Simulation summary

1. La4Te7 in Cmm2, neutral Te vacancy (6-fold site), 33-atom cell: HSE06 density of electronic states g(E) within roughly 0.4 eV on either side of the Fermi level 0.149 states/eV per atom
2. MgPbSSe in P6̄m2, (112̄0) facet, 7.9 Å thick layer: HSE06@PBE computed band gap 2.29 eV
3. La₄Sn₂O in I4/mmm: HSE12s computed band gap 0.00 eV
4. 4H-zinc monosulfide in P6₃mc, germanium-on-zinc substitution (Ge_Zn) (site 2 of 2), 1 of 16 replaced: HSE06 computed largest E_g near the Fermi energy 1.742 eV, computed ε(lowest unoccupied) − ε(highest occupied) 1.742 eV [measured: undoped ZnS (4H, P63mc): band gap = 3.85 eV]
5. Ga₃AlSb₄ in P4̄m2, zinc-on-gallium substitution (Zn_Ga) (site 1 of 2), 1 of 12 replaced: r²SCAN+SOC substitutional energy 0.39 eV
6. SrPt₄Ga₂ in P4₂/mnm, neutral interstitial boron (Bᵢ), 28-site supercell: r²SCAN maximum change in position of a host atom 0.414 Å
7. BaCo₂P₄ in I4/mmm: HSE06 density of electronic states g(E) within roughly 0.4 eV on either side of the Fermi level 0.366 states/eV per atom
8. TiV₂Pt₉ in P4/mmm, zirconium-on-vanadium substitution (Zr_V), 1 of 8 replaced: MACE-MPA-0 (machine-learned potential) substitutional energy -2.03 eV
9. Y₃Rh₂Sn, (101)-cut slab, with a thickness of about 10 Å, orientation given in the ordered crystal's own axes: PBEsol work function Φ 3.36 eV
10. Ag₄GaSnSb₂ in Pmm2: TM (remark: doubtful: the cell isn't fully relaxed) mean atomic volume 20.1 Å3/atom
11. MoCo₂Al in P4/mmm, (110) facet, 9.5 Å thick layer: HSE06 computed band gap 0.00 eV
12. SrCaCr₂O₈ in C2/m: HSE06 average distance d_avg from Ca to the 6 nearest atoms 2.409 Å, average distance d_avg from Sr to the 6 nearest atoms 2.558 Å
13. CsRhSe₂ in R3̄m: HSE06 (remark: doubtful) average electron effective mass 0.31 m_e
14. pentavanadium octasulfide in C2/m, fluorine-on-sulfur substitution (F_S) (site 2 of 3), 1 of 16 replaced: r²SCAN substitutional energy -3.12 eV
15. MoSn₂O₆ in P4₂/mnm: r²SCAN largest atomic spin magnetic moment 1.260 μB
16. CV₂ in P3̄m1, oxygen-on-carbon substitution (O_C), 1 of 9 replaced: HISS density of electronic states g(E) within roughly 0.4 eV on either side of the Fermi level 0.387 states/eV per atom